Crystal; Space group; Case; Method; Remark; Result; measured
α-chromium; -; (110) surface plane, 4.0-Å-thick slab; DFT (PBE); doubtful; surface energy 3.12 J/m²; Cr (Im-3m): mean surface energy = 2.3 J/m² (at the melting point)
cadmium indium selenide; I-42m, No. 121; (101) surface plane, 15.5-Å-thick slab; HSE06@PBE; -; ionisation energy 6.28 eV; -
Fe3Ni2; C2/m, No. 12; (100) surface plane, 5.8-Å-thick slab; DFT (PBEsol); -; work function Φ 4.43 eV; -
Ca2TiRuO6; P4/mmm, No. 123; -; DFT (PBEsol); -; "density of states within about 0.4 eV of the Fermi energy 0.334 states/eV per atom; spin polarization near EF -1.60 %; maximum atom-resolved spin moment 0.079 μ_B"; -
antifluorite dirhodium phosphide; -; (111) surface plane, 15.8-Å-thick slab; DFT (PBE); doubtful: it includes the strain energy of another functional's geometry; surface energy 1.48 J/m²; -
tantalum pentoxide; Cmmm, No. 65; N(O) (site 3 of 3), 1 of 20 replaced; r2SCAN+D3(BJ); -; "total spin moment per cell 1 μ_B; maximum atom-resolved spin moment 0.588 μ_B"; -
tantalum ditelluride; P6_3mc, No. 186; free-standing 2D crystal, 4 ML; PBE+D3(BJ); -; work function Φ 5.00 eV; -
Li2F; P-3m1, No. 164; C(F), 1 of 9 replaced; DFT (PBEsol); -; density of states within about 0.4 eV of the Fermi energy 0.190 states/eV per atom; -
rock-salt tantalum carbide; Fm-3m, No. 225; Vac(C)^0, supercell size: 32 atoms; DFT (PBEsol); -; density of states within about 0.4 eV of the Fermi energy 0.322 states/eV per atom; -
PtTe; R-3m, No. 166; free-standing 2D crystal, 1 ML; DFT (LDA); -; work function Φ 4.82 eV; -
calcium iodide; Pnnm, No. 58; (001) surface plane, 11.4-Å-thick slab; DFT (r2SCAN); -; CBM depth below vacuum 2.25 eV; -
δ-molybdenum mononitride; P6_3mc, No. 186; S(N) (site 2 of 2), x_S = 4.17%; DFT (PBEsol); -; "unit-cell edge length a 5.716 angstrom; c-axis length 5.648 angstrom; average of the 6 shortest interatomic distances from the doping site 2.296 angstrom; per-atom volume change ΔV/V0 1.911 %"; -
zinc germanium nitride; P2_1/c, No. 14; -; DFT (LDA); doubtful: it includes the strain energy of another functional's geometry; heat of formation -0.57 eV/atom; -
Ge7Si9; Pm, No. 6; Al(Si) (site 5 of 9), 1 of 18 replaced; DFT (PBEsol); -; "unit-cell edge length a 7.872 angstrom; length of lattice vector b 3.915 angstrom; c-axis length 11.81 angstrom; average of the 4 shortest interatomic distances from the doping site 2.448 angstrom; per-atom volume change ΔV/V0 0.757 %"; -
GeSi7; P1; B substituting for Si (site 3 of 7), 1 in 28; LAK; doubtful: it includes the strain energy of another functional's geometry; substitutional energy 1.07 eV; -
Ni3Sn4; C2/m, No. 12; (110) surface plane, 11.6-Å-thick slab; DFT (LDA); -; density of states within about 0.2 eV of the Fermi energy 0.651 states/eV per atom; -